First-principles data

ordered Mg0.25Cd0.75S0.75Se0.25 [Pmmm, orthorhombic], +0.75% biaxial strain in the (100) plane
functional: BEEF-vdW
DOS near E_F (about ±0.2 eV): 0.060 states/eV per atom
energy difference ΔE with respect to the unstrained lattice: 0.688 meV/atom
average of the two in-plane principal stresses (tension taken as positive): 0.900 GPa

BaNiGa2 [Cmcm, orthorhombic], +2.25% shear strain between [001] and [010]
functional: LDA
DOS near E_F (about ±0.2 eV): 0.598 states/eV per atom

Rh4PtSi2 [R-3m, rhombohedral]
functional: PBEsol
DOS near E_F (about ±0.2 eV): 0.598 states/eV per atom
Voigt–Reuss–Hill shear modulus: 42.73 GPa
VRH Young's modulus: 120.6 GPa
C11: 309.9 GPa
C12: 265.8 GPa
C13: 180.2 GPa

AuAl [P2_13, cubic]
functional: LDA
DOS near E_F (about ±0.2 eV): 0.193 states/eV per atom

B2 RuAl [Pm-3m], +1.6% biaxial strain in the (110) plane
functional: r2SCAN
DOS near E_F (about ±0.2 eV): 0.770 states/eV per atom
average electron speed at the Fermi level: 5.701 10⁵ m/s
energy difference ΔE with respect to the unstrained lattice: 8.827 meV/atom
average of the two in-plane principal stresses (tension taken as positive): 6.424 GPa

Hf3S4SeTe [P3m1, trigonal], +0.8% biaxial strain in the (0001) plane
functional: N12
DOS near E_F (about ±0.2 eV): 0.214 states/eV per atom

SnGe2STe2 [P-3m1, trigonal], at 2 GPa
functional: r2SCAN-L
remark: doubtful
DOS near E_F (about ±0.2 eV): 0.049 states/eV per atom

TaPt2Se3Te3 [Cm], at 4 GPa
functional: r2SCAN
remark: doubtful: the average over energy may be far from the value at the Fermi level itself, and can even change the other way
DOS near E_F (about ±0.2 eV): 0.470 states/eV per atom

S [I4/mmm, tetragonal]
functional: rVV10
DOS near E_F (about ±0.2 eV): 0.359 states/eV per atom
average electron speed at the Fermi level: 8.073 10⁵ m/s

Ag8Ge [I4/mmm]
functional: optB88-vdW
DOS near E_F (about ±0.2 eV): 0.244 states/eV per atom

TaNbVN3 [P3m1, trigonal], +0.5% biaxial strain in the (0001) plane
functional: SCAN
DOS near E_F (about ±0.2 eV): 0.094 states/eV per atom

RhPt5 [Cmmm], on the lattice of RhRu5
functional: BLYP
DOS near E_F (about ±0.2 eV): 1.607 states/eV per atom

LaZnGa [Ima2, orthorhombic]
functional: rev-vdW-DF2
DOS near E_F (about ±0.2 eV): 0.537 states/eV per atom

ordered In0.5Ga0.5As0.5Sb0.5 [P4/mmm, tetragonal]
functional: r2SCAN+rVV10
DOS near E_F (about ±0.2 eV): 0.535 states/eV per atom
average electron speed at the Fermi level: 8.293 10⁵ m/s

GdYSb2 [R-3m, rhombohedral], on the lattice of GdYAs2
functional: r2SCAN
DOS near E_F (about ±0.2 eV): 0.138 states/eV per atom
spin polarization P close to the Fermi level: 4.88 %
maximum local spin moment: 6.804 μB

La2Zn3In5 [C2, monoclinic]
functional: optB88-vdW
DOS near E_F (about ±0.2 eV): 0.279 states/eV per atom

Ni3Co [P6_3/mmc, hexagonal], +2.4% biaxial strain in the (0001) plane
functional: HISS
remark: doubtful: the run may have ended in a false, metastable or unconverged electronic or spin state
DOS near E_F (about ±0.2 eV): 0.296 states/eV per atom
spin polarization P close to the Fermi level: -31.37 %
maximum local spin moment: 2.031 μB
experiment: unstrained Ni3Co (Fm-3m): ordered moment 1.9 μB (for Co, neutron diffraction)

TaPd4 [I4/m, tetragonal]
functional: SOGGA11
DOS near E_F (about ±0.2 eV): 0.834 states/eV per atom

VPbO2 [R-3m]
functional: r2SCAN+rVV10
DOS near E_F (about ±0.2 eV): 0.526 states/eV per atom
average electron speed at the Fermi level: 2.884 10⁵ m/s
spin polarization P close to the Fermi level: 86.21 %
maximum local spin moment: 1.752 μB

RuI3 [P6_3/mcm, hexagonal], +3% shear strain between [0001] and [1-100]
functional: r2SCAN+D3(BJ)
DOS near E_F (about ±0.2 eV): 0.962 states/eV per atom
energy difference ΔE with respect to the unstrained lattice: 0.457 meV/atom
shearing stress (τ): 0.157 GPa

V2Co3 [Cmcm, orthorhombic]
functional: PBEsol+SOC
DOS near E_F (about ±0.2 eV): 1.131 states/eV per atom

YNiGe2 [Cmcm, orthorhombic], +1% biaxial strain in the (010) plane
functional: PBEsol
DOS near E_F (about ±0.2 eV): 0.402 states/eV per atom
energy difference ΔE with respect to the unstrained lattice: 1.067 meV/atom
average of the two in-plane principal stresses (tension taken as positive): 1.113 GPa

LuWO4 [Cmmm], on the lattice of ScWO4
functional: HSE06
DOS near E_F (about ±0.2 eV): 0.086 states/eV per atom

Pd3Cu7 [C2/m], +2.4% uniaxial strain along [001]
functional: PBEsol
DOS near E_F (about ±0.2 eV): 0.348 states/eV per atom
energy difference ΔE with respect to the unstrained lattice: 3.694 meV/atom
uniaxial stress (+ tensile, − compressive): 3.641 GPa

Pt3Cu2 [R-3m, rhombohedral]
functional: HSE12
DOS near E_F (about ±0.2 eV): 0.395 states/eV per atom

ScCr5 [C2/m, monoclinic]
functional: LDA
DOS near E_F (about ±0.2 eV): 0.887 states/eV per atom

Pd5Ag [C2/m, monoclinic], +2% biaxial strain in the (001) plane, other dimensions held
functional: HISS
DOS near E_F (about ±0.2 eV): 0.927 states/eV per atom

CsMg2Cu2As3 [Pmmm, orthorhombic], at 0.5 GPa
functional: HSE06
DOS near E_F (about ±0.2 eV): 0.302 states/eV per atom

MoMn3Se4 [P-43m, cubic], on the lattice of MoMn3Te4
functional: PBEsol
remark: doubtful
DOS near E_F (about ±0.2 eV): 0.669 states/eV per atom
spin polarization P close to the Fermi level: -90.43 %
maximum local spin moment: 3.737 μB

Ru2AgCu5 [P3m1, trigonal], -1.5% uniaxial strain along [0001]
functional: LAK
DOS near E_F (about ±0.2 eV): 0.751 states/eV per atom
energy difference ΔE with respect to the unstrained lattice: 2.396 meV/atom
uniaxial stress (+ tensile, − compressive): -2.891 GPa

RuIr3 [Pm-3m, cubic], on the lattice of ZrIr3
functional: PBEsol+SOC
DOS near E_F (about ±0.2 eV): 1.117 states/eV per atom

V2Pd3 [I4/mmm, tetragonal], -3% uniaxial strain along [110]
functional: PBEsol
DOS near E_F (about ±0.2 eV): 0.979 states/eV per atom
energy difference ΔE with respect to the unstrained lattice: 5.224 meV/atom
uniaxial stress (+ tensile, − compressive): -3.733 GPa